solid solution of 25 mol% AlSb in GaSb, Zn-doped at a level of 10^20.6 cm⁻³, grown under hydrogen (10^−1 bar, 700 °C, anion share 0.75) and thermally annealed at 400 °C by VASP (PBEsol) => log10 of the holes per cm³ 20.60
CuScO₂ grown in a hydrogen ambient (10^−1 bar, 600 °C, anion share 0, Cu share 1) with Ca at a doping level of 10^18 cm⁻³ and given a post-growth anneal at 400 °C by VASP (PBEsol with hybrid band edges) (remark: hydrogen from H2 or its compound with the anion, whichever gives it the lower chemical potential) => log10 of the holes per cm³ 17.31, supersaturation -0.0571 eV
4H-SiC with aluminum and germanium doping concentrations of 10^20.2 and 10^19.8 cm^-3, respectively, grown at 2075 °C and anion share 0.9 by our DFT code (r²SCAN) => log10 of the holes per cm³ 19.77, acceptor level 0.160 eV, log10 of the compensating charge per cm³ 15.82, supersaturation -0.342 eV
synthetic diamond (C) grown at 1300 °C and containing boron impurities at 10^19 per cm³ by our DFT code (r²SCAN) => log10 of the holes per cm³ 17.80, log10 of the solubility per cm³ 19.76, supersaturation -0.455 eV
WS2, doped with 10^19.3 cm⁻³ P and 10^16.6 cm⁻³ O, grown at 1100 °C with anion share 0.55 and 10^−4 bar of hydrogen, annealed at 600 °C by our DFT code (r²SCAN) (remark: hydrogen from H2 or its compound with the anion, whichever gives it the lower chemical potential) => log10 of the holes per cm³ 18.69, acceptor level 0.113 eV, supersaturation 0.0162 eV
GaSb:Cd ([Cd] = 10^20.45 cm⁻³, growth temperature 700 °C, anion share 0.75) by VASP (PBEsol with hybrid band edges) => log10 of the holes per cm³ 20.35, acceptor level 0.0118 eV, supersaturation 0.241 eV
GaSb:Be ([Be] = 10^19.55 cm⁻³, growth temperature 630 °C, anion share 0.7) by our DFT code (r²SCAN) => log10 of the holes per cm³ 19.55, log10 of the compensating charge per cm³ 13.22, log10 of the solubility per cm³ 20.47, supersaturation -0.467 eV
GaSb, doped with 10^20.53 cm⁻³ Zn, grown at 700 °C with anion share 0.5 by our DFT code (r²SCAN) => log10 of the holes per cm³ 20.53
InSe, doped with 10^15.3 cm⁻³ Zn, grown at 370 °C with anion share 1 by our DFT code (r²SCAN) => log10 of the holes per cm³ 15.29, acceptor level 0.0880 eV, supersaturation -0.0116 eV
4H polytype of SiC containing 10^17.7 Al dopant atoms/cm³ after 1300 °C growth in a 10^−3 bar hydrogen ambient with anion share 1 followed by annealing at 1250 °C by HSE06 defect energies in mass action (remark: hydrogen from H2 or its compound with the anion, whichever gives it the lower chemical potential) => log10 of the holes per cm³ 16.84, log10 of the solubility per cm³ 18.82, supersaturation -0.683 eV
GaSe:Zn ([Zn] = 10^16.65 cm⁻³, growth temperature 600 °C, anion share 0.8) by VASP (PBEsol with hybrid band edges) => log10 of the holes per cm³ 15.15, log10 of the solubility per cm³ 17.05, supersaturation -0.134 eV
MoTe₂:Nb ([Nb] = 10^20.46 cm⁻³, growth temperature 800 °C, anion share 0.4) by HSE06 defect energies with mass action => log10 of the holes per cm³ 20.46, log10 of the solubility per cm³ 21.03, supersaturation -0.263 eV
ZnTe, doped with 10^18.02 cm⁻³ Na, grown at 550 °C with anion share 1 by VASP (PBEsol) => log10 of the holes per cm³ 18.32, acceptor level 0.0447 eV
SnO, doped with 10^19.8 cm⁻³ Na, grown at 400 °C with anion share 1 and 10^−3 bar of hydrogen by VASP (PBEsol with hybrid band edges) (remark: hydrogen from H2 or its compound with the anion, whichever gives it the lower chemical potential) => log10 of the holes per cm³ 19.80, acceptor level 0.0606 eV, log10 of the compensating charge per cm³ 15.61, supersaturation 0.384 eV
CuI:S ([S] = 10^16 cm⁻³, growth temperature 350 °C, anion share 0.69) by VASP (PBEsol with hybrid band edges) => log10 of the holes per cm³ 19.05, acceptor level 0.327 eV, log10 of the compensating charge per cm³ 18.18, log10 of the solubility per cm³ 18.19, supersaturation -0.138 eV
gallium-doped silicon grown at 1200 °C with a dopant concentration of 10^20.4 cm⁻³ by HSE (25% exact exchange in Si, 33% in Ge) defect energies with mass action => log10 of the holes per cm³ 20.40, supersaturation 0.211 eV
boron-doped silicon grown at 1200 °C with a dopant concentration of 10^20.41 cm⁻³ by HSE (25% exact exchange in Si, 33% in Ge) defect energies with mass action => log10 of the holes per cm³ 20.41, supersaturation 0.426 eV
BP:Be ([Be] = 10^20.05 cm⁻³, growth temperature 1100 °C, anion share 0.5) by our DFT code (r²SCAN) => log10 of the holes per cm³ 20.05, acceptor level 0.0727 eV, log10 of the solubility per cm³ 19.13, supersaturation 0.500 eV
SnSe, doped with 10^20.3 cm⁻³ Na, grown at 700 °C with anion share 1 by HSE (33% exact exchange) defect energies in mass action => log10 of the holes per cm³ 20.30, supersaturation 0.0858 eV
GaAs grown at 800 °C with anion share 0.9, incorporating 10% GaP and 10^18.3 zinc atoms per cm³ by VASP (PBEsol with hybrid band edges) => log10 of the holes per cm³ 18.19, log10 of the solubility per cm³ 20.04, supersaturation -0.705 eV
solid solution of 3 mol% MgTe in ZnTe, Na-doped at a level of 10^18 cm⁻³, grown under hydrogen (10^−1 bar, 500 °C, anion share 0.25) and thermally annealed at 450 °C by VASP (PBEsol with hybrid band edges) => log10 of the holes per cm³ 14.27, supersaturation 0.158 eV
BAs grown at 900 °C with anion share 0.5, incorporating 15% BP and 10^19 beryllium atoms per cm³ by VASP (PBEsol) => log10 of the holes per cm³ 19.00, log10 of the solubility per cm³ 19.77, supersaturation -0.333 eV
ZnTe:Cu ([Cu] = 10^17.25 cm⁻³, growth temperature 600 °C, anion share 1) by VASP (PBEsol) => log10 of the holes per cm³ 18.44, log10 of the solubility per cm³ 20.19, supersaturation -0.839 eV
InAs, doped with 10^19.45 cm⁻³ Mg, grown at 900 °C with anion share 0.66 and 10^−1 bar of hydrogen, annealed at 450 °C by VASP (PBEsol) => log10 of the holes per cm³ 19.45, log10 of the compensating charge per cm³ 16.71, log10 of the solubility per cm³ 20.42, supersaturation -0.364 eV